single O adatom on the Os(0001) surface
functional: r2SCAN+rVV10
distance to the nearest Os atom (at the easiest hop's saddle): 1.97 Å
height above the clean surface's outermost atom (at the easiest hop's saddle): 1.46 Å
Bader charge (at the easiest hop's saddle): -0.89 e
magnitude of its Hirshfeld spin moment (at the easiest hop's saddle): 0.00 μB